First-principles data

crystal & symmetry & case & functional & result \\
\hline
CaRuCoO6 & P-31m & on the lattice of SrRuCoO6 & DFT-PBEsol & DOS near EF (about ±0.4 eV) 0.593 states/eV per atom; spin polarization near EF -33.54 %; maximum local spin moment 1.108 μ_B \\
La3Hg3Bi4 & I-43d & on the lattice of La3Au3Bi4 & DFT-PBEsol & DOS near EF (about ±0.4 eV) 0.541 states/eV per atom \\
monoclinic HfZrGa2 & C2 & -4.5% biaxial strain in the (100) plane & DFT-PBEsol & DOS near EF (about ±0.4 eV) 0.625 states/eV per atom; strain energy Es 68.21 meV atom⁻¹; direction-averaged in-plane stress σip (positive for tension) -13.30 GPa \\
hexagonal Cu10AlCo & P-62m & - & optB86b-vdW+SOC & DOS near EF (about ±0.4 eV) 0.568 states/eV per atom; maximum local spin moment 1.222 μ_B; max. abs. orbital moment on a single atom 0.237 μ_B \\
monoclinic VAu2 & C2/m & - & OFR2 & DOS near EF (about ±0.4 eV) 0.832 states/eV per atom \\
trigonal HfAlNbN3 & P3m1 & - & WC & DOS near EF (about ±0.4 eV) 0.210 states/eV per atom \\
Ag2Sn3GeTe6 & C2/m & - & AM05 & DOS near EF (about ±0.4 eV) 0.357 states/eV per atom \\
monoclinic La4Y2Ge3Se3 & C2/m & - & r2SCAN+SOC & DOS near EF (about ±0.4 eV) 0.313 states/eV per atom \\